Calculated properties

Calculations on GeSi₃O₈ (space group P312) (P312 ordering, 50% unlike pairs) with PBEsol yield a total-energy difference E − E(ordered P3) of 0.088 meV per atom.